MS1 predicts that the (001) surface of K2HgSnSe4 [I-42m] (10.4 Å film) has an ionization potential of 5.5 eV.

DFT-PBEsol predicts that the HgAg2SiS3Te (0 1 0) surface [Cm] (slab thickness = 7.9 Å) has an ionization potential of 5.8 eV.

DFT-PBEsol predicts that the Zn2MgSe2Te (0 1 0) surface [Cm] (slab thickness = 6.2 Å) has an ionization potential of 5.6 eV.

HISS gives the (100) surface of CdSnWO6 [P42nm] (9.7 Å film) an ionization potential of 9.4 eV.